First-principles data

Formula; System; Functional; Remark; Average adatom–adatom binding energy per atom of the cluster, isolated-adatom reference (positive = attractive) [eV]; Energy cost of splitting off one atom as an isolated adatom [eV]; Excess energy per atom relative to the bulk metal [eV]; Eb = (E_slab + n E_atom − E_cluster/slab)/n [eV]
rhodium cluster (n = 3) on a monolayer MoS2 support; lowest-energy geometry found, no chemical reaction with the support; PBEsol; "the same calculation in r2SCAN+rVV10 missed its lab check; rests on an intact structure that is metastable against reacting with the surface"; 0.60; 1.03; 2.23; 4.45